First-principles data

crystal; symmetry; case; theory; remark; result
hexagonal TiPdGe (titanium palladium germanide); P6̄2m; -; DFT-r2SCAN; doubtful; D(E) averaged from about 0.2 eV below to about 0.2 eV above E_F 0.433 states/eV per atom
Mn6IrPtN2; P4/mmm; -; DFT (LDA); doubtful; "D(E) averaged from about 0.2 eV below to about 0.2 eV above E_F 0.921 states/eV per atom; spin polarisation of the electronic states near the Fermi level 18.68 %; maximum atom-resolved spin moment 2.746 Bohr magnetons"
trigonal SrMgCuAs₂ (strontium magnesium copper arsenide); P3m1; -; DFT-PBEsol; -; D(E) averaged from about 0.2 eV below to about 0.2 eV above E_F 0.461 states/eV per atom
rhombohedral S1 Se1 Ti1; R3m; constrained to the MoSSe lattice; PBE+D3(BJ); -; "D(E) averaged from about 0.2 eV below to about 0.2 eV above E_F 0.381 states/eV per atom; avg. Fermi velocity v_F 1.992 10⁵ m/s"